Computed values

Formula  Symmetry  System  Theory  Remark  Shortest N–neighbor distance in the first coordination shell [Å]  First-shell N bond distance (max.) [Å]
HfZr₂Nb₂N₅  No. 160  +0.8% (0001) biaxial strain  DFT-r2SCAN  doubtful: the k-mesh, or the interpolation on it, may be too coarse  2.218  2.320
TaNbCN  No. 6  -  DFT-r2SCAN  -  2.020  2.178
Hf₂Zr₃Ti₃N₈  No. 10  -  DFT-PBEsol  -  2.117  2.301
Sn₃Ge₂SiN₈  No. 6  -  DFT-r2SCAN  -  1.729  2.092
MgGeN₂ (magnesium germanium nitride)  No. 14  -  DFT-PBEsol  -  1.875  2.130
Nb₂W₃C₂N₃  No. 6  -  DFT (LDA)  -  2.159  2.208